DFT results

* bare Ru(0001), reaction Ru(EtCp)2 → C14H17Ru* + H* (by C-H scission; Ru(EtCp)2 = bis(ethylcyclopentadienyl)ruthenium) at a full inhibitor layer of aniline (bound by aniline → C6H6N* + ½ H2; 1.9 per nm²), less one molecule per cell,, 1.57 nm² cell: r²SCAN+rVV10 reacting C-H distance at the transition state 1.45 Å, reacting H-Ru distance at the transition state 1.69 Å, reacting C-Ru distance at the transition state 2.11 Å